DFT results

gaseous MgCpH, name: (cyclopentadienyl)hydridomagnesium | ωB97M-V//ωB97X-D3(BJ) (remark: more diffuse functions might bind the anion more; the ion is at best metastable) | Mg 3s character of the excess-electron orbital in the relaxed anion 36 % | H 1s character of the excess-electron orbital in the relaxed anion 11 % | portion of the geometry-optimised anion's extra-electron orbital falling outside the shells occupied in the free atoms 48 % | root-mean-square radius of the excess electron's orbital at the optimized anion geometry 3.4 angstrom
gaseous MgMe(OH), name: hydroxo(methyl)magnesium | ωB97M-V//ωB97X-D3(BJ) | Mg 3s character of the excess-electron orbital in the relaxed anion 44 % | C 2p character of the excess-electron orbital in the relaxed anion 6 % | portion of the geometry-optimised anion's extra-electron orbital falling outside the shells occupied in the free atoms 42 % | root-mean-square radius of the excess electron's orbital at the optimized anion geometry 3.2 angstrom
gaseous Mg(NH2)2, name: diamidomagnesium | ωB97M-V//ωB97X-D3(BJ) | Mg 3s character of the excess-electron orbital in the relaxed anion 50 % | N 2s character of the excess-electron orbital in the relaxed anion 6 % | N 2p character of the excess-electron orbital in the relaxed anion 4 % | portion of the geometry-optimised anion's extra-electron orbital falling outside the shells occupied in the free atoms 39 % | root-mean-square radius of the excess electron's orbital at the optimized anion geometry 3.0 angstrom